First-principles data

(CH3)3CNH2* → CH3C(CH2)(CH3)NH2* + H* step on the (0001) facet of Ru precovered with 1.3 DMPD per nm², 1.59 nm² cell, dmpd: 2,4-dimethylpentadienyl by RPBE//rev-vdW-DF2 -> activation energy from the adsorbed reactant 0.96 eV
HI decomposition (HI* → H* + I*) over Br-modified Mo(110) with 6.2 Br adatoms per nm², 1.12 nm² surface supercell by rev-vdW-DF2 (remark: this method missed its lab check on clean surfaces' barriers; the saddle is mainly another motion than the bond's breaking) -> activation energy from the adsorbed reactant 0.12 eV, transition-state energy relative to the separately adsorbed products 2.33 eV
reaction Ir(C2H4)2(acac)* → Ir(C2H4)2* + acac* on Ir(111) precovered with 23.0 B per nm², 1.61 nm² cell, acac: acetylacetonate by optB88-vdW//rev-vdW-DF2 (remark: the same calculation in rev-vdW-DF2 missed its lab check on clean surfaces' barriers; the layer has a lower arrangement that the search missed; the barrier may be too high, as the path starts above the reactants' lowest state; the search may have missed a lower arrangement of the layer; the saddle is mainly another motion than the bond's breaking) -> activation energy from the adsorbed reactant 0.68 eV, apparent activation barrier, referenced to the gas-phase reactant -2.07 eV
splitting of surface-bound H2O2 into 2 surface-bound OH fragments on the (111) face of rhodium already carrying 3.0 CH2CHCH2 per square nanometer, 1.01 nm² surface supercell by optB88-vdW//rev-vdW-DF2 (remark: the same calculation in rev-vdW-DF2 missed its lab check on clean surfaces' barriers) -> activation energy from the adsorbed reactant 0.02 eV, transition-state energy relative to the separately adsorbed products 2.75 eV